DFT results

PBEsol on r2SCAN+rVV10 geometries run on slab model of the orthorhombic Pca21 HfO2 (010) surface (free-standing, 5 cation layers), polar axis along c, clean surfaces (remark: not checked against measurements; it may have no barrier to the lower form; only metastable) finished: surface energy (mean of both faces) = 2.00 J/m2, energy relative to the bulk monoclinic (P21/c) phase = 717.4 meV per cation, magnitude of the difference between its faces' vacuum levels = 0.02 eV
r2SCAN+rVV10 run on free-standing (001) slab of monoclinic (P21/c) Hf0.5Zr0.5O2 with 4 cation layers, 27 Å² in-plane cell with alternate Hf and Zr layers, 2 O replaced by 2 × 2 F at each of the two surfaces (remark: not checked against measurements) finished: surface energy (mean of both faces, relative to the crystal and free HF and H2O at 0 K) = -0.96 J/m2, energy relative to the bulk monoclinic (P21/c) phase and free HF and H2O at 0 K = -397.2 meV per cation, energy of the crystal that it was cut from relative to the bulk monoclinic (P21/c) phase = 0.4 meV per cation, energy change from the bare film (per O replaced by 2 F, taking up HF and giving off H2O, negative if favorable) = -2.366 eV, magnitude of the difference between its faces' vacuum levels = 0.05 eV, change in ionisation energy from the bare film (from the bulk band edge, mean of both faces) = 1.73 eV
PBEsol on r2SCAN+rVV10 geometries run on a free-standing (101) film of 5 cation layers cut from tetragonal (P42/nmc) ZrO2, indexed on a 3.6 × 3.6 × 5.2 Å cell, with 4 H2O taken up on each face per 45 Å² cell (remark: the same calculation in r2SCAN+rVV10 missed its lab check) finished: surface energy (mean of both faces, relative to the crystal and free H2O at 0 K) = -0.34 J/m2, energy change from the bare film (per H2O taken up, negative if favorable) = -1.084 eV